## CdPbS₃SeSn₂ (No. 8)
PBEsol results
remark: doubtful: the cell and its end members may not have kept one structure
E_mix (ref. PbCdSn₂Se₄ and PbCdSn₂S₄, both C2/m): 2.812 meV per atom